Computed values

At the DFT (PBEsol) level, orthorhombic Co2Rh2CuB2 (Cmmm) shows a mass per unit volume of 9.72 g/cc and a DOS at EF of 1.03 per eV per atom. According to r2SCAN meta-GGA, trigonal Ge2Te3Br4 (P-3m1) (remark: or more) has a mh* along the heaviest direction of 50 m_0. At the r2SCAN+rVV10 level, tetragonal SrBeI4 (I41/a) shows a net magnetization of 0.00 μB/atom. According to r2SCAN meta-GGA, cubic HfRu3B (Pm-3m) has a mean atomic volume of 13.7 Å^3/atom.